Simulation summary

According to rev-vdW-DF2, the sublimation K4(OSiMe3)4(s) → K4(OSiMe3)4(g) (molecular solid crystallizing in F4̄3c, primitive cell containing 2 formula units) (remark: this method missed its lab check on differences between like compounds) has a change in zero-point vibrational energy (ZPVE) upon sublimation of -8.5 kJ mol⁻¹.

According to TASK on r2SCAN geometries, Ti-substituted InAs (F-43m, 3.12% Ti occupancy on the In site, 5.6×10²⁰ cm⁻³) (periodic neutral doping, host r2SCAN-rVV10 lattice, site symmetry -42m, without spin-orbit coupling) (remark: not checked against measurements; another form is close in energy, and other methods may prefer it) has a Ti contribution to the conduction band minimum of 0.5 % and a spin splitting at the bottom of the conduction band (E_minority − E_majority) of 0.020 eV.

According to GGA-PBEsol, the band of the Mo-Cl stretch of Cl bonded to Mo (mixed with the motion of the slab's own bonds; one mode per cell) at the reacting site after the step O-H* + MoO2Cl2 → O-MoO2Cl* + HCl on TiN(111) surface with a complete O layer in place of the next N layer and H on a third of the O atoms (slab model with a cell area of 0.9 nm²) (remark: not checked against measurements; an idealized termination; the product may have lower forms) has a per-cell infrared absorption intensity for light polarized normal to the surface of 31 km/mol.

According to optB88-vdW//rev-vdW-DF2, the reaction Ru(Me-amd)2* + O* → Ru(CH3NC(CH3)NCH2)(Me-amd)* + OH* on Ru(10-15) (Me-amd: N,N'-dimethylacetamidinate) (remark: the same calculation in rev-vdW-DF2 missed its lab check; the barrier may be far too high, as the path may not begin at the reactant's lowest pose) has an energy barrier measured from the isolated adsorbed reactants of 1.79 eV.